Computed values

hybrid DFT (HSE06) predicts that Tl2CuAsO4 in P21 has a calculated bandgap energy of 2.88 eV. hybrid DFT (HSE06) gives W<sub>2</sub>Fe<sub>2</sub>GaSb in I-42d a calculated bandgap energy of 0.60 eV. hybrid DFT (HSE06) predicts that Gd2V2O2Se3 in R-3m has a calculated bandgap energy of 2.61 eV. hybrid DFT (HSE06) predicts that Mg2SnSiP4 in I-4 has a calculated bandgap energy of 2.33 eV.